First-principles data

Within VASP (PBE, half hole), the NC–Si(μ-CH2)Si–NH2 dimer structure strained by −2% is found to have a Si 2p XPS shift of the right-hand atom of 0.65 eV.